InAl2P2Bi in P3m1 was studied in DFT (PBEsol), where its volume equals 25.0 Å³/atom.